Within r2SCAN meta-GGA, SrLa5Ag6 (Cmmm) (remark: metallic, and in good metals electrons carry most of the heat) is found to have a bulk/shear modulus ratio of 2.72, a longitudinal wave speed c$_L$ of 3.27 km/s, a transverse elastic wave velocity v$_t$ of 1.62 km/s, a v$_m$ of 1.82 km/s, a T$_D$ of 179 K and a minimal lattice thermal conductivity (k$_{min}$) of 0.39 W/m-K.
Within r2SCAN+rVV10, calcium triflate (R$\bar{3}$) is found to have a bulk/shear modulus ratio of 1.40, a longitudinal wave speed c$_L$ of 2.75 km/s, a transverse elastic wave velocity v$_t$ of 1.66 km/s, a v$_m$ of 1.84 km/s, a T$_D$ of 224 K and a minimal lattice thermal conductivity (k$_{min}$) of 0.57 W/m-K.
calcium pyroborate (P2$_1$2$_1$2$_1$) was studied in r2SCAN meta-GGA, where its bulk/shear modulus ratio equals 2.20, its longitudinal wave speed c$_L$ equals 7.27 km/s, its transverse elastic wave velocity v$_t$ equals 3.87 km/s, its v$_m$ equals 4.32 km/s, its T$_D$ equals 562 K and its minimal lattice thermal conductivity (k$_{min}$) equals 1.6 W/m-K.
La$_2$NiCu (P2$_1$/m) was studied in r2SCAN meta-GGA (remark: metallic, and in good metals electrons carry most of the heat), where its bulk/shear modulus ratio equals 4.75, its longitudinal wave speed c$_L$ equals 2.91 km/s, its transverse elastic wave velocity v$_t$ equals 1.18 km/s, its v$_m$ equals 1.34 km/s, its T$_D$ equals 138 K and its minimal lattice thermal conductivity (k$_{min}$) equals 0.35 W/m-K.
SrNiPt2Ga4 (R-3m) was studied in r2SCAN meta-GGA (remark: metallic, and in good metals electrons carry most of the heat), where its bulk/shear modulus ratio equals 2.75, its longitudinal wave speed c$_L$ equals 3.71 km/s, its transverse elastic wave velocity v$_t$ equals 1.84 km/s, its v$_m$ equals 2.06 km/s, its T$_D$ equals 234 K and its minimal lattice thermal conductivity (k$_{min}$) equals 0.60 W/m-K.
PtAsTe (P2$_1$3) was studied in r2SCAN meta-GGA (remark: metallic, and in good metals electrons carry most of the heat), where its bulk/shear modulus ratio equals 2.46, its longitudinal wave speed c$_L$ equals 4.15 km/s, its transverse elastic wave velocity v$_t$ equals 2.13 km/s, its v$_m$ equals 2.39 km/s, its T$_D$ equals 256 K and its minimal lattice thermal conductivity (k$_{min}$) equals 0.61 W/m-K.
EuFe$_2$Al$_8$ (Pbam) was studied in r2SCAN meta-GGA (remark: metallic, and in good metals electrons carry most of the heat), where its bulk/shear modulus ratio equals 1.30, its longitudinal wave speed c$_L$ equals 6.48 km/s, its transverse elastic wave velocity v$_t$ equals 4.00 km/s, its v$_m$ equals 4.41 km/s, its T$_D$ equals 516 K and its minimal lattice thermal conductivity (k$_{min}$) equals 1.2 W/m-K.
Within r2SCAN+rVV10, C$_4$H$_{14}$MnN$_8$O$_6$ (P$\bar{1}$) is found to have a bulk/shear modulus ratio of 2.88, a longitudinal wave speed c$_L$ of 4.52 km/s, a transverse elastic wave velocity v$_t$ of 2.20 km/s, a v$_m$ of 2.48 km/s, a T$_D$ of 350 K and a minimal lattice thermal conductivity (k$_{min}$) of 1.1 W/m-K.
Sr$_2$Ca$_2$Pt$_3$ (R$\bar{3}$m) was studied in r2SCAN meta-GGA (remark: metallic, and in good metals electrons carry most of the heat), where its bulk/shear modulus ratio equals 2.09, its longitudinal wave speed c$_L$ equals 3.23 km/s, its transverse elastic wave velocity v$_t$ equals 1.74 km/s, its v$_m$ equals 1.95 km/s, its T$_D$ equals 196 K and its minimal lattice thermal conductivity (k$_{min}$) equals 0.43 W/m-K.
Within r2SCAN+rVV10, Cs$_6$K$_3$GaSb$_4$ (P6$_3$/mmc) is found to have a bulk/shear modulus ratio of 1.75, a longitudinal wave speed c$_L$ of 2.60 km/s, a transverse elastic wave velocity v$_t$ of 1.48 km/s, a v$_m$ of 1.65 km/s, a T$_D$ of 141 K and a minimal lattice thermal conductivity (k$_{min}$) of 0.25 W/m-K.
Within r2SCAN meta-GGA, MoRh2Cu (Pmmn) (remark: metallic, and in good metals electrons carry most of the heat) is found to have a bulk/shear modulus ratio of 2.81, a longitudinal wave speed c$_L$ of 5.86 km/s, a transverse elastic wave velocity v$_t$ of 2.88 km/s, a v$_m$ of 3.23 km/s, a T$_D$ of 404 K and a minimal lattice thermal conductivity (k$_{min}$) of 1.1 W/m-K.
Within r2SCAN meta-GGA, Sr$_4$Ti$_3$IrO$_{12}$ (P4/m) is found to have a bulk/shear modulus ratio of 1.96, a longitudinal wave speed c$_L$ of 7.21 km/s, a transverse elastic wave velocity v$_t$ of 3.97 km/s, a v$_m$ of 4.43 km/s, a T$_D$ of 576 K and a minimal lattice thermal conductivity (k$_{min}$) of 1.6 W/m-K.